formula	system	functional	remark	result
bare Cu(111) surface	reaction HfCp(OMe)3 → Hf(C5H5)(OMe)2* + OMe* (HfCp(OMe)3 = (cyclopentadienyl)trimethoxohafnium) at a full inhibitor layer of acetylacetone (enol) (bound by Hacac → C5H7O2* + ½ H2; 2.7 per nm²), simulation cell cross-section 1.48 nm²	optB88-vdW//r2SCAN+rVV10	not checked against measurements; an unconfirmed saddle; the inhibitors move aside, over an unknown barrier	transition-state energy relative to the separated reactants -0.34 eV; activation barrier from the adsorbed state 0.48 eV; increase in TS energy caused by the inhibitor, relative to the uninhibited surface, each at its best site 0.03 eV
bare W(110) surface	reaction C4H11O3Si* + H2 → Si(nBu)(OH)3 + H* at a full inhibitor layer of butyltrihydroxysilane (bound by Si(nBu)(OH)3 → SiC4H11O3* + ½ H2; 5.4 per nm²), simulation cell cross-section 1.48 nm²	rev-vdW-DF2//r2SCAN+rVV10	r2SCAN+rVV10 missed its lab check on layers' densities and losses; a higher saddle may lie on the way	transition-state energy relative to the separated reactants 1.49 eV; maximum activation energy from any minimum along the reaction path 1.53 eV
amorphous HfO$_{2}$ with 6.7×10¹⁴ OH/cm²	reaction O-H* + LaCp3 → O-La(C5H5)2* + CpH (LaCp3 = tris(cyclopentadienyl)lanthanum) at a full inhibitor layer of (dimethylamino)trimethylsilane (bound by SiMe3(NMe2) + H* → SiC3H9* + C2H7N; 2.5 per nm²), less one molecule per cell,, simulation cell cross-section 1.19 nm²	HSE06-D3(BJ)//r2SCAN+rVV10	not checked against measurements; one patch of a glass that a learned potential made	transition-state energy relative to the separated reactants -0.31 eV; activation barrier from the adsorbed state 1.20 eV; increase in TS energy caused by the inhibitor, relative to the uninhibited surface, each at its best site 1.03 eV; reaction energy to the adsorbed products, relative to the separated reactants -0.84 eV; net reaction energy with reactants and products at infinite separation -1.63 eV
clean (100) surface of TiN	reaction [C4H7O]* + Mo(CO)6 → [C4H7O]Mo(CO)5* + CO at a full inhibitor layer of butanal (bound by butanal → C4H7O* + ½ H2; 5.6 per nm²), simulation cell cross-section 1.78 nm²	rev-vdW-DF2//r2SCAN+rVV10	not checked against measurements; an unconfirmed saddle	transition-state energy relative to the separated reactants 2.44 eV; activation barrier from the adsorbed state 2.88 eV
bare Ru(0001)	reaction [C12H28NSi]* + HfCl4 → Cl* + [C12H28NSi]HfCl3* at a full inhibitor layer of (dimethylamino)dimethyl(octyl)silane (bound by SiMe2(nOct)(NMe2) → SiC12H28N* + ½ H2; 1.9 per nm²), 1.57 nm² cell	optB88-vdW//r2SCAN+rVV10	not checked against measurements; an unconfirmed saddle	transition-state energy relative to the separated reactants 0.25 eV; activation barrier from the adsorbed state 1.17 eV
methylated amorphous SiO$_{2}$ as a model for SiOCH, with 2.8 Si–CH$_{3}$ nm⁻² and 1.4 OH nm⁻²	reaction O-H* + Ir(MeCp)(chd) → O-Ir(MeCp)(chd·H)* (Ir(MeCp)(chd) = (1,3-cyclohexadiene)(methylcyclopentadienyl)iridium) at a full inhibitor layer of (dimethylamino)trimethylsilane (bound by SiMe3(NMe2) + H* → SiC3H9* + C2H7N; 0.7 per nm²), simulation cell cross-section 1.45 nm²	ωB97M-V//r2SCAN+rVV10	not checked against measurements; one patch of a glass that a learned potential made; the slab may have a lower form	transition-state energy relative to the separated reactants 1.26 eV; activation barrier from the adsorbed state 2.01 eV; increase in TS energy caused by the inhibitor, relative to the uninhibited surface, each at its best site 0.64 eV; reaction energy to the adsorbed products, relative to the separated reactants -0.09 eV